1. Cu(111) (clean surface), Si atom (in a molecule with no bond to the surface; bonded to C and 3 Cl) of intact adsorbed Si(nPr)Cl3, at a coverage of 1.14/nm²: PBEsol ΔSCF on r2SCAN+rVV10 geometries (remark: not checked against measurements; at best metastable, as a reacted form is lower; a charge-transfer final state, so the main line may lie higher) core-level Si 2p3/2 binding-energy shift (relative to Si bonded to C and 3 Cl in gaseous Si(nPr)Cl3, after adding the adsorbate-free surface's work function) -1.17 eV
2. Si$_{0.5}$Ge$_{0.5}$(100)(2×1) surface with one chlorine atom bonded to each end of every dimer, Si atom (in H8NSi3; bonded to 3 H and N; one of 2 alike) of reacted trisilylamine (split into ClH8NSi3 (with Cl from the slab, with no bond to the surface) and H (on Ge)), at a coverage of 0.82/nm²: r2SCAN ΔSCF on r2SCAN+rVV10 geometries (remark: not checked against measurements; one random arrangement of the alloy; other products may be lower) Si 2p3/2 core-level shift with respect to gaseous SiH$_3$(NSi$_2$H$_6$) (its Si bound to 3 H and N) -0.88 eV, initial-state component of the Si 2p3/2 core-level binding energy shift, referenced to Si bonded to 3 H and N in isolated gas-phase SiH$_3$(NSi$_2$H$_6$) 0.29 eV, final-state (screening) contribution to the Si 2p3/2 core-level shift relative to Si bonded to 3 H and N in gaseous SiH$_3$(NSi$_2$H$_6$) -1.17 eV